Crystal	Space group	Functional	Remark	Bulk modulus [GPa]
TiAu5	P-62m	HISS	-	159
KCuF2	R-3m	GGA-PBEsol	-	23
TaTi3CN3	P-6m2	SevenNet-0 (machine-learned potential)	-	221
Zr4CN3	Pmmm	PET-OMat-S (machine-learned potential)	-	233
BaRh3B2	P6/mmm	HSE	-	193
Pd5Mg	Cmmm	GGA-PBEsol	-	168
TlSiTe3	P-31m	vdW-DF-cx	-	36
NaHgSbSe4	I-4	MACE-MPA-0 (machine-learned potential)	doubtful: it relaxed to a cell whose proportions differ from the given one's by over 8%	12
Sr2AgAl	Amm2	MACE-MPA-0 (machine-learned potential)	-	25
Pt2P3N	P21	GGA-PBEsol	-	198
Cr6S	P-31m	PET-MAD-S 1.6 (machine-learned potential)	-	206
MgZr3Pt2AuAl2	Amm2	PET-OMat-S (machine-learned potential)	-	130